Computed values

hexagonal Ge3Si3N8 (P-6) (at 10 gigapascals) was studied in GGA-PBEsol, where its calculated VBM–CBM gap equals 3.28 eV. Within GGA-PBEsol, orthorhombic Sr2Ca2Sb2O (Imm2) is found to have a calculated VBM–CBM gap of 0.78 eV. trigonal Sn3Ge3Si2 (P3m1) was studied in HSE (remark: doubtful: the k-points may have missed a band edge, or a crossing of bands), where its calculated VBM–CBM gap equals 0.32 eV. monoclinic HfWO5 (C2) ((100)-plane biaxial strain: +3.6%) was studied in GGA-PBEsol, where its calculated VBM–CBM gap equals 2.23 eV.